Simulation summary

Compound & Theory & Result \\
\hline
Zn-doped InP (1.1×10¹⁵ cm⁻³) under +0.51% strain & VASP (r²SCAN) & binding energy E$_{b}$ 39.0 meV; square root of the mean-square radius 2.60 nm; dopant freeze-out temperature 74.2 K \\
boron-doped silicon (4×10¹⁴ cm⁻³) at a strain of +0.15% & VASP (PBEsol) & binding energy E$_{b}$ 38.2 meV; square root of the mean-square radius 2.90 nm; dopant freeze-out temperature 63.5 K \\
InP with 3×10¹³ cm⁻³ C at −0.55% strain & VASP (r²SCAN) & binding energy E$_{b}$ 38.9 meV; square root of the mean-square radius 2.61 nm; dopant freeze-out temperature 50.4 K \\
InP containing 9×10¹⁴ Cd atoms/cm³ and strained by +0.53% & effective-mass theory with HSE06 parameters and dopant level & binding energy E$_{b}$ 40.3 meV; square root of the mean-square radius 2.52 nm \\
+0.315%-strained GaAs with zinc doping of 2×10¹³ cm⁻³ & VASP (PBEsol) & binding energy E$_{b}$ 21.2 meV; square root of the mean-square radius 4.56 nm; dopant freeze-out temperature 31.4 K \\
Be-doped GaP (1×10¹⁵ cm⁻³) under +0.55% strain & VASP (PBEsol) & binding energy E$_{b}$ 43.5 meV; square root of the mean-square radius 2.57 nm; dopant freeze-out temperature 79.9 K \\
+0.6%-strained GaP with magnesium doping of 1.5×10¹³ cm⁻³ & VASP (r²SCAN) & binding energy E$_{b}$ 44.4 meV; dopant freeze-out temperature 52.6 K \\
Bi-doped Si (5×10¹⁶ cm⁻³) under a strain of −0.08% & VASP (r²SCAN) & binding energy E$_{b}$ 53.1 meV; square root of the mean-square radius 2.20 nm; dopant freeze-out temperature 137 K \\
GaP with 4×10¹³ cm⁻³ C at +0.5% strain & VASP (PBEsol) & binding energy E$_{b}$ 44.8 meV; square root of the mean-square radius 2.52 nm; dopant freeze-out temperature 58.0 K \\
GaP with 1×10¹⁵ cm⁻³ Zn at +0.2% strain & VASP (r²SCAN) & binding energy E$_{b}$ 57.9 meV; square root of the mean-square radius 2.09 nm \\
+0.3%-strained GaAs with germanium doping of 2×10¹³ cm⁻³ & VASP (PBEsol) & binding energy E$_{b}$ 24.5 meV; square root of the mean-square radius 4.04 nm; dopant freeze-out temperature 35.2 K \\
P-doped SiC (1.2×10¹⁶ cm⁻³) under +0.44% strain & effective-mass theory with HSE06 parameters and dopant level & binding energy E$_{b}$ 43.3 meV; square root of the mean-square radius 3.02 nm \\